Simulation summary

Q: What does DFT (r2SCAN) give for gold indium antimonide (Au2InSb) (space group R-3m)?
A: The σ_abs/V for a small spherical nanoparticle in water at λ = 400–700 nm is 8.7 μm²/μm³ and the σ_abs/V for a small spherical nanoparticle in water at λ = 700–1350 nm is 1.6 μm²/μm³.

Task: estimate the DFT (r2SCAN) result for magnesium iridium platinum germanide (Mg2Ir3PtGe4) (space group P-4m2).
Answer: σ_abs/V for a small spherical nanoparticle in water at λ = 400–700 nm 17 μm²/μm³ and σ_abs/V for a small spherical nanoparticle in water at λ = 700–1350 nm 6.0 μm²/μm³